First-principles data

| crystal | symmetry | case | functional | force from third-order IFCs as % of that from second-order IFCs at classical thermal displacements | four-phonon percentage of the total scattering rate of heat-carrying phonons | wave-like tunneling share of κ_L in percent |
|---|---|---|---|---|---|---|
| GeAsTe | Pnna | evaluated at temperature T = 300 K | r²SCAN+rVV10 | 17 | 11 | 3 |
| Al2AuAgTe4 | I-4 | evaluated at temperature T = 300 K | r²SCAN+rVV10 | 22 | 32 | 25 |
| Ta2N | P-31m | evaluated at temperature T = 300 K | DFT (r2SCAN) | 12 | 8 | 0.00 |
| Ba2GeO4 | Pnma | evaluated at temperature T = 300 K | DFT (r2SCAN) | 18 | 8 | 17 |
| TaY2LaO7 | Cmcm | evaluated at temperature T = 600 K | DFT (r2SCAN) | 20 | 12 | 30 |
| Zr2BaO5 | C2/m | evaluated at temperature T = 300 K | DFT (r2SCAN) | 15 | 14 | 34 |
| elpasolite CrNaRb2F6 | - | evaluated at temperature T = 300 K | r²SCAN+U | 21 | 20 | 8 |
| BeCd2O3 | Cmc21 | evaluated at temperature T = 600 K | DFT (r2SCAN) | 27 | 20 | 18 |